According to PET-OMat-S (machine-learned potential), ordered Ta0.5Nb0.5Co3 (P4/mmm, #123) has a volume per atom of 12 Å³/atom. According to r2SCAN meta-GGA, CuO4Sn3 (P4mm, #99) has a density of electronic states g(E) within roughly 0.2 eV on either side of the Fermi level of 0.201 states/eV per atom.